First-principles data

At the HSE06-D3//r2SCAN+rVV10 level, trimethyl(pyrrolidino)silane adsorbed on hydroxylated anatase TiO2(001), with 4.7 terminal OH per nm² (coverage 0.78 per nm², intact) (remark: not checked against measurements; the real surface's reconstruction is left out; at best metastable, as a reacted form is lower in r2SCAN+rVV10) shows a ΔE_ads (negative means binding) of -1.12 eV.

According to ωB97M-V//ωB97X-D3(BJ), the gas-phase dissociation InMe2(NHMe) → InMe(NHMe) + CH3 (remark: not checked against measurements) has a BDE(0 K) of 2.76 eV.

According to transition-state theory on r2SCAN+rVV10, the reaction HfCl4 → HfCl3* + Cl* at a full inhibitor layer of (dimethylamino)trimethylsilane (bound by SiMe3(NMe2) + H* → SiC3H9* + C2H7N; 3.4 per nm²) on amorphous InGaZnO4 surface with an OH density of 6.9 nm⁻² (at a gas pressure of 10 Pa, in a 1.16 nm² simulation cell) (remark: not checked against measurements; from a constrained structure, not a true saddle; one patch of a glass that a learned potential made; the product can fall back, so it assumes a further step that takes 1 s; the slab has a lower form; with estimated vibrations) has a log10 of net reaction events per site per second at 150 °C, disregarding competing reactions of -23.2, a log10 of net reaction events per site per second at 250 °C, disregarding competing reactions of -21.5 and a log10 of net reaction events per site per second at 350 °C, disregarding competing reactions of -20.3.

According to r²SCAN, the silver interstitial in low quartz (silica) (total magnetic moment 0 μB for q = +1 and 1 μB for q = 0) (remark: one charge is never the lowest (negative U); such energies were too low in their lab check) has a vertical absorption energy for exciting an electron from the defect at charge 0 to the conduction band of 3.69 eV and a vertical optical emission energy, defect to valence band, charge 0 before capture of 2.91 eV.